With r2SCAN meta-GGA, we obtain for hollandite RbV4O8 a cell volume per atom of 11.3 Å³ per atom.